LAK on r2SCAN geometries predicts that a Ga atom (bonded to 4 O; 3.30 Å from the defect) at an O vacancy holding one H (charge -1; as H on metal; the missing O was bonded to 1 In, 1 Ga and 2 Zn; nearest metals Zn at 1.6 Å, Zn at 1.9 Å, Ga at 2.2 Å, In at 2.6 Å and Ga at 3.0 Å) in a-InGaZnO₄ model prepared by cooling at 3 K/ps (remark: such values missed their lab check; a learned potential made the glass; metals trap two of the electrons, and in HSE06 such forms are almost never as stable as charge +1) has a quadrupole coupling C_Q of ⁷¹Ga of 22.4 MHz.
HISS + one-dimensional multiphonon theory with HSE06 coupling predicts that a Mg atom occupying a Si lattice site (MgSi) in 4H-carborundum (P6₃mc, hexagonal) (k configuration on the Si sublattice, M(q = -1) = 1 μ_B, M(q = -2) = 0 μ_B) (remark: from an extrapolated curve; other routes probably dominate; such values missed their lab check badly, and real capture can be far faster) has a direct multiphonon capture cross-section at 300 K (hole capture at charge -2) of 3e-16 cm².
ωB97M-V/C-PCM//B3LYP-D4 gives the aqueous reaction HCl + GeH2(OH)(GeH3) → H2O + GeH2Cl(GeH3) (undissociated molecules at 1 mol/L in pure water, no explicit solvent) (remark: checked against only a few measurements) a Gibbs energy of reaction at 25 °C of -47.5 kJ/mol.
rev-vdW-DF2//r2SCAN+rVV10 predicts that the reaction O-H* + HfCl4 → O-HfCl3* + HCl at a full inhibitor layer of 1,3-dimethylimidazol-2-ylidene (bound by IMe + H* → C5H9N2*; 0.7 per nm²) on amorphous SiO2 with 4.1 OH per nm² (1.45 nm² cell) (remark: not checked against measurements; one patch of a glass that a learned potential made; the slab has a lower form) has a transition-state energy (relative to the separated reactants) of -1.20 eV, an activation barrier (from the adsorbed state) of 0.77 eV, a shift of the transition-state energy by the inhibitor (inhibited less uninhibited surface, each at its best site) of -0.73 eV, a reaction energy (from the separated reactants to the adsorbed products) of -1.60 eV and a reaction energy (from the separated reactants to the separated products) of -1.24 eV.
r2SCAN + transition-state theory gives interstitial H in a non-crystalline In-Ga-Zn mixed oxide (In:Ga:Zn = 1:2:1 by moles of metal) (171-atom model no. 6) (remark: a learned potential made the glass; the activation energy is too high, to judge by measurements) a log10 of the defect's diffusivity in cm²/s (at 300 °C, Fermi level at the conduction band minimum, with trapping at charge -1) of -12.2 and a log10 of the defect's diffusivity in cm²/s (at 400 °C, Fermi level at the conduction band minimum, with trapping at charge -1) of -10.6.
HSE06 ΔSCF gives an O atom (bonded to 1 Si at 1.60 Å and 1 Ga at 1.79 Å with an angle of 108°; 2.8 Å into the amorphous SiO2 from the interface at the N face (000-1) of GaN) in a stack of GaN capped with SiO₂ on its polar surfaces (remark: atoms' shifts narrowly missed their lab check; one small model of the interface) a core-level O 1s binding-energy shift (relative to the mean line inside the amorphous SiO2) of -1.60 eV.
r2SCAN on HSE06 geometries predicts that O at an interstitial site adjacent to an Al atom occupying a Si lattice site (Oᵢ–Al(Si)) in β-trisilicon tetranitride (charge +1, spin 1, about C1 symmetry, nucleus: Si with 4 N at 1.71 to 1.77 Å, 1.77 Å from the atom with the most spin) has a net spin on the atom (in its Voronoi cell) of -0.002 electrons.
r2SCAN with semicore states gives an In atom (bonded to 6 O at 2.06 to 2.45 Å) (the higher in coupling of 2 such) in amorphous In-Ga-Zn oxide (In:Ga:Zn = 2:2:1) (defect-free, quenched sample 6) (remark: such values missed their lab check, which had only other elements; a learned potential made the glass) a quadrupole coupling C_Q of ¹¹⁵In of 364 MHz.
r2SCAN+rVV10 predicts that the reaction PH* → P* + H* (decomposition of an adsorbed fragment; the group's H moves to a surface Si atom that is two bonds from its site) bridging the two atoms of one dimer (Si and Si) on otherwise clean Si₀.₅Ge₀.₅(001)-(2×1) coherently strained to Si (−2.0% strain) (periodic surface cell, 2.36 nm²) (remark: not checked against measurements; one random arrangement of the alloy; the path was followed in a higher electronic state) has a reaction energy of -0.09 eV.
HSE06 ΔSCF predicts that the mean line of the regular In atoms inside the bixbyite In2O3 in a stack of amorphous Al₂O₃ film on bixbyite-phase In₂O₃(001) (remark: one small model of the interface) has a difference of the In 3d binding energy from that of gaseous InCl3 (the solid's counted from the valence band maximum of bixbyite In2O3, and the gas's from the vacuum level) of -11.67 eV.
HSE06-D3(BJ)//r2SCAN+rVV10 gives the reaction Al* + F* + CH4(g) → Al(CH3)* + HF(g) at a top Al atom (originally bonded to 3 O and 3 F) on fluorinated α-Al2O3(0001), with 15.3 F per nm² (1.37 nm² cell) (remark: not checked against measurements) a reaction energy of the ligand's uptake of 2.79 eV.
harmonic transition-state theory on RPBE//rev-vdW-DF2 gives Si₃H₈(ads) → SiH₃SiHSiH₃(ads) + H(ads) on hexagonal MoSi₂(101̄1) (Si termination) (remark: the saddle is mainly another motion than the bond's breaking; the reactant is unbound in this method, so this means little) a log10 of the forward rate constant in s⁻¹ (200 °C) of 8.5, a log10 of the forward rate constant in s⁻¹ (300 °C) of 9.1 and a log10 of the forward rate constant in s⁻¹ (400 °C) of 9.6.
CCSD(T)//ωB97X-D3(BJ) gives gaseous SnI2 (name: tin diiodide) (remark: not checked against measurements) a vertical ionization energy of 8.83 eV, an adiabatic ionization energy (the cation is rearranged) of 8.75 eV and an adiabatic electron affinity of 1.91 eV.
ωB97M-V//ωB97X-D3(BJ) predicts that the gas-phase dissociative ionization e⁻ + HfCl4(NCMe) → HfCl3(NCMe)⁺ + Cl + 2 e⁻ (NCMe: acetonitrile) (remark: not checked against measurements) has a thermochemical threshold energy at 0 K of 10.57 eV.
LAK on r2SCAN geometries predicts that a Zn atom (neighbours O at 1.87 and 1.90 Å; nearest metal Zn at 2.90 Å; 1.74 Å from the defect) with the most spin in its sphere at an O vacancy (charge +1; the missing O was bonded to 1 Ga and 3 Zn; nearest metals Zn at 1.7 Å, Zn at 2.0 Å, Zn at 2.6 Å, Ga at 2.7 Å and Ga at 3.4 Å) in amorphous In-Ga-Zn oxide (In:Ga:Zn = 1:3:6) (remark: not checked against measurements; a learned potential made the glass; the isotropic part lacks core polarization; this form is never the stable one in HSE06) has an isotropic ⁶⁷Zn hyperfine coupling of 503 MHz, a principal ⁶⁷Zn hyperfine value (smallest in size) of 492 MHz, a principal ⁶⁷Zn hyperfine value (middle in size) of 493 MHz and a principal ⁶⁷Zn hyperfine value (largest in size) of 524 MHz.
one-shot HSE06 on r2SCAN+rVV10 orbitals and geometries gives a free-standing (111) film of 5 cation layers cut from monoclinic (P21/c) HfO2 (at +1.5% biaxial strain, bare) (remark: this method missed its lab check; the k-mesh can miss a band edge) an ionisation energy (from the bulk band edge, mean of both faces) of 7.96 eV.
r2SCAN+rVV10 predicts that EtOH adsorbed on bare Cu(111) (coverage 1.14 per nm², intact) has a shortest bond from adsorbate O to surface Cu of 2.15 Å and a largest change in C-O bond length on adsorption of 0.020 Å.
DFT-r2SCAN gives Sc-doped wurtzite AlN with Sc on 8.33% of cation sites ((0001)-oriented film at 0% epitaxial strain, biaxial, one Al₄₄Sc₄N₄₈ special quasirandom structure, uniform switching through the hexagonal layered (h-BN-type) phase) a spontaneous polarization (half the charge switched along c) of 129.2 μC/cm².
harmonic transition-state theory on r2SCAN+rVV10//rev-vdW-DF2 gives the surface dissociation step OSiO* + * → SiO* + O* on Al/Sc-terminated Al₃Sc(111) (remark: the same calculation in rev-vdW-DF2 missed its lab check on barriers) a log10 of the forward rate constant in s⁻¹ (200 °C) of 9.3, a log10 of the forward rate constant in s⁻¹ (300 °C) of 9.9, a log10 of the forward rate constant in s⁻¹ (400 °C) of 10.2 and a log10 of the backward rate constant in s⁻¹ (300 °C, per site at unit coverages) of 7.9.
a collision-limit estimate on PBE0-D3(BJ) predicts that the gas-phase reaction RuCl4 → RuCl3 + Cl (remark: not checked against measurements; a ground state's spin is unsure) has a log10 of an upper bound on the high-pressure rate constant in s⁻¹ (200 °C) of -8.1, a log10 of an upper bound on the high-pressure rate constant in s⁻¹ (300 °C) of -3.6 and a log10 of an upper bound on the high-pressure rate constant in s⁻¹ (400 °C) of -0.3.
ωB97X-D3(BJ) predicts that gaseous CO⁺ (doublet, cation of: carbon monoxide) has a C-O distance of 1.109 Å.
r2SCAN-D4//ωB97X-D3(BJ) gives the gas-phase dissociative ionization e⁻ + Te(CF3) → Te⁺ + CF3 + 2 e⁻ (remark: not checked against measurements) a thermochemical threshold energy at 0 K of 11.09 eV.
ωB97M-V//ωB97X-D3(BJ) predicts that gaseous CH3CH2N(CH2)CH2CH3 (remark: not checked against measurements; the ion is at best metastable) has an adiabatic electron affinity of -0.21 eV.
r2SCAN+rVV10 gives a surface Ir atom (bonded to 9 Ir, and to N of the adsorbate; 0.1 Å above the adsorbate-free surface's top heavy atom; one of 2 alike) beside intact adsorbed SiMe2(NMe2)2 on clean Ir(111) (surface coverage 0.98 nm⁻²) a shortest bond length Ir-Ir of 2.72 Å, a longest bond length Ir-Ir of 2.77 Å and a bond length Ir-N (to the adsorbate) of 2.28 Å.